Simulation summary

Formula & Case & Method & Remark & Result \\
\hline
amorphous In-Ga-Zn-O (In:Ga:Zn = 1:3:6) & Ga atom (bonded to 4 O at 1.86 to 1.88 Å), pristine structure from quench run 4 & r²SCAN & such values missed their lab check; a learned potential made the glass & quadrupole coupling C_Q of ⁷¹Ga -8.4 MHz; field-gradient asymmetry η 0.52 \\
clean tungsten (110) surface & reaction HfCl4 → HfCl3* + Cl* at a full inhibitor layer of 3-hexyne (bound by hexyne → C6H9* + ½ H2; 3.4 per nm²), 1.48 nm² periodic slab, gas held at 10 Pa & transition-state theory on rev-vdW-DF2//r2SCAN+rVV10 & not checked against measurements; the top may be a constrained point on the way into the layer; with estimated vibrations & Arrhenius activation energy of the reaction from the adsorbed state (250 °C) 1.62 eV; log10 of the rate constant of the reaction from the adsorbed state in s⁻¹ (250 °C) -4.3; log10 of the reverse rate constant in s⁻¹ (250 °C) 9.4; log10 of the forward rate per site in s⁻¹, ignoring the reverse reaction (250 °C) -13.9 \\